Simulation summary

r²SCAN with HSE06's shift predicts that a-N₃₇H₃₁B₁₈Si₁₄ (ρ = 2.515 g/cm³) (remark: a learned potential made the glass; this method failed a lab check: refractive index) has an index of refraction at 633 nm of 2.019.
r²SCAN with HSE06's shift predicts that amorphous Zn62W20Ga18 oxide (remark: a learned potential made the glass) has an index of refraction at 633 nm of 1.954.
r²SCAN with HSE06's shift gives a-B₃₅H₃₅C₃₀ (ρ = 1.384 g/cm³) (remark: a learned potential made the glass; this method failed a lab check: refractive index) an index of refraction at 633 nm of 2.165.
r²SCAN with HSE06's shift gives amorphous H50Si20C15N15 at 1.831 g/cm³ (remark: a learned potential made the glass; this method failed a lab check: refractive index) an index of refraction at 633 nm of 1.853.
r²SCAN with HSE06's shift gives amorphous 50ZnO–26GeO₂–24SiO₂ (mol%) (remark: a learned potential made the glass) an index of refraction at 633 nm of 1.784.
r²SCAN with HSE06's shift gives amorphous C38H24B20N18 at 3.118 g/cm³ (remark: a learned potential made the glass; this method failed a lab check: refractive index) an index of refraction at 633 nm of 2.444.
r²SCAN with HSE06's shift gives a-H₄₀Si₃₀N₂₀O₁₀ (ρ = 2.362 g/cm³) (remark: a learned potential made the glass; this method failed a lab check: refractive index) an index of refraction at 633 nm of 1.940.
r²SCAN with HSE06's shift predicts that a-C₄₆Si₃₅B₁₁H₈ (ρ = 2.698 g/cm³) (remark: a learned potential made the glass; this method failed a lab check: refractive index) has an index of refraction at 633 nm of 2.724.
r²SCAN with HSE06's shift predicts that amorphous 39ZnO–29SiO₂–20WO₃–12SnO₂ (mol%) (remark: a learned potential made the glass) has an index of refraction at 633 nm of 1.835.
r²SCAN with HSE06's shift gives amorphous Si52N27C11H10 at 2.604 g/cm³ (remark: a learned potential made the glass; this method failed a lab check: refractive index) an index of refraction at 633 nm of 2.749.
r²SCAN with HSE06's shift predicts that a-H₅₀C₃₃Si₁₇ (ρ = 2.087 g/cm³) (remark: a learned potential made the glass; this method failed a lab check: refractive index) has an index of refraction at 633 nm of 2.110.
r²SCAN with HSE06's shift predicts that a-Si₄₀C₃₅H₂₅ (ρ = 2.085 g/cm³) (remark: a learned potential made the glass; this method failed a lab check: refractive index) has an index of refraction at 633 nm of 2.345.
r²SCAN with HSE06's shift gives amorphous Zn67Ga20In13 oxide (remark: a learned potential made the glass) an index of refraction at 633 nm of 2.044.
r²SCAN with HSE06's shift predicts that a-C₅₅B₃₀N₁₀Si₅ (ρ = 2.937 g/cm³) (remark: a learned potential made the glass; this method failed a lab check: refractive index) has an index of refraction at 633 nm of 2.819.
r²SCAN with HSE06's shift gives amorphous Si50B45Ti5 oxide (remark: a learned potential made the glass) an index of refraction at 633 nm of 1.493.
r²SCAN with HSE06's shift gives amorphous Si61C27H12 at 2.394 g/cm³ (remark: a learned potential made the glass; this method failed a lab check: refractive index) an index of refraction at 633 nm of 3.444.
r²SCAN with HSE06's shift predicts that amorphous Si40N35H25 at 2.564 g/cm³ (remark: a learned potential made the glass; this method failed a lab check: refractive index) has an index of refraction at 633 nm of 2.156.
r²SCAN with HSE06's shift predicts that amorphous 80.4ZnO–11.7Ga₂O₃–7.8SiO₂ (mol%) (remark: a learned potential made the glass) has an index of refraction at 633 nm of 1.926.
r²SCAN with HSE06's shift gives amorphous 53.8In₂O₃–32.3SiO₂–13.8ZnO (mol%) (remark: a learned potential made the glass) an index of refraction at 633 nm of 1.961.
r²SCAN with HSE06's shift predicts that a-N₃₁B₂₈H₂₂Si₁₉ (ρ = 2.561 g/cm³) (remark: a learned potential made the glass; this method failed a lab check: refractive index) has an index of refraction at 633 nm of 2.626.
r²SCAN with HSE06's shift gives a-B₄₅N₄₀H₁₅ (ρ = 2.411 g/cm³) (remark: a learned potential made the glass; this method failed a lab check: refractive index) an index of refraction at 633 nm of 2.218.
r²SCAN with HSE06's shift gives amorphous 51ZnO–30GeO₂–19SiO₂ (mol%) (remark: a learned potential made the glass) an index of refraction at 633 nm of 1.780.
r²SCAN with HSE06's shift predicts that a-Si₀.₇₄B₀.₁₅La₀.₁₁O₁.₆₅₄N₀.₁₄₄ (remark: a learned potential made the glass) has an index of refraction at 633 nm of 1.589.
r²SCAN with HSE06's shift gives amorphous 66ZnO–20WO₃–14SiO₂ (mol%) (remark: a learned potential made the glass) an index of refraction at 633 nm of 1.891.